## Ca2Bi2O2S3 [C2/m, No. 12]
DFT-r2SCAN results
enthalpy of formation: -1.68 eV per atom

## MoO2(HPO4)·H2O [P21/m, No. 11]
r²SCAN+rVV10 results
enthalpy of formation: -1.79 eV per atom

## Sb4O5Br2 [P21/c, No. 14]
r²SCAN+rVV10 results
enthalpy of formation: -1.30 eV per atom

## calcium titanate-type magnesium aluminium oxide
DFT-r2SCAN results
enthalpy of formation: -3.16 eV per atom
experiment: MgAl2O4 (spinel, Fd-3m): formation enthalpy = -2299.9 kJ/mol

## terbium aluminium borate [R32, No. 155]
DFT-r2SCAN results
enthalpy of formation: -3.09 eV per atom

## BiRuO5 [P1, No. 1]
r²SCAN+rVV10 results
enthalpy of formation: -0.92 eV per atom

## PrP [Fm-3m]
r²SCAN+rVV10 results
enthalpy of formation: -1.77 eV per atom

## nickel(III) fluoride [R-3, No. 148]
r²SCAN+U results
enthalpy of formation: -1.85 eV per atom

## BaAs2O6 [P-31m, No. 162]
DFT-r2SCAN results
enthalpy of formation: -1.91 eV per atom

## Sr2NbVO6 [I4/m, No. 87]
r²SCAN+U results
enthalpy of formation: -3.18 eV per atom

## AuAlTe2 [Ibam, No. 72]
r²SCAN+rVV10 results
enthalpy of formation: -0.34 eV per atom

## TbCoO3 [Pnma]
r²SCAN+U results
enthalpy of formation: -2.61 eV per atom

## γ-selenious anhydride
r²SCAN+rVV10 results
enthalpy of formation: -0.75 eV per atom
experiment: SeO2 (P42/mbc): formation enthalpy = -56.36 kcal/mol (291 K)

## hexagonal lithium aluminum hydroxide chloride
r²SCAN+rVV10 results
enthalpy of formation: -1.96 eV per atom

## titanium oxide sulfate [C2/c, No. 15]
DFT-r2SCAN results
enthalpy of formation: -2.22 eV per atom
experiment: TiO(SO4) (phase not stated): formation enthalpy = -1637 kJ/mol (298 K)

## Ti(PO4)F [C2/c, No. 15]
DFT-r2SCAN results
enthalpy of formation: -2.95 eV per atom

## SrCaLaBiO6 [Pc, No. 7]
DFT-r2SCAN results
enthalpy of formation: -2.65 eV per atom

## europium dihydride [Pnma, No. 62]
DFT-r2SCAN results
enthalpy of formation: -0.68 eV per atom

## CuAu-type NiPt
DFT-r2SCAN results
enthalpy of formation: -0.13 eV per atom
experiment: Pt0.5Ni0.5 (alloy, Fm-3m): formation enthalpy = -9.264 kJ/mol (298 K, solid solution, from solid Pt and Ni)

## InAl(BO3)2 [R-3, No. 148]
DFT-r2SCAN results
enthalpy of formation: -2.63 eV per atom

## ZnHfN2 [I41/amd, No. 141]
DFT-r2SCAN results
enthalpy of formation: -1.11 eV per atom

## CoFeS2 [Aem2]
r²SCAN+rVV10 results
enthalpy of formation: -0.46 eV per atom

## Na4CoO4 [P-1, No. 2]
r²SCAN+U results
enthalpy of formation: -1.50 eV per atom

## Sr2FeH6 [Fm-3m, No. 225]
DFT-r2SCAN results
enthalpy of formation: -0.58 eV per atom